| compound | system | theory | remark | ¹¹⁵In quadrupolar coupling constant C_Q [MHz] |
|---|---|---|---|---|
| low-density amorphous InGaZnO4 (4.75 g/cm³) | In atom (bonded to 5 O; 2.97 Å from the defect) at an O vacancy (charge +2; the missing O was bonded to 1 Ga and 2 Zn; nearest metals Ga at 2.5 Å, Zn at 2.8 Å, Zn at 2.9 Å, In at 3.0 Å and Ga at 3.7 Å) | HSE06 on r2SCAN geometries | such values missed their lab check, which had only other elements; a learned potential made the glass | -195 |